Simulation summary

HfScNi2Al10 (I4/mmm) by PET-OMat-S (machine-learned potential) → shear modulus (Hill average) 61.42 GPa, Young's modulus (Hill average) 153.3 GPa, highest zone-centre vibration of the computed cell 368.3 cm⁻¹, energy of mixing from HfNiAl5 and ScNiAl5 in the P4/mmm structure -0.033 meV/atom, Poisson's ratio (Hill average) 0.248, longitudinal speed of sound in a polycrystal 6.411 km/s
AlZn₂Cu₅ (I4/mmm, #139), (100) slab, 3.7 Å thick by PET-MAD-S 1.6 (machine-learned potential) → surface energy 1.58 J/m2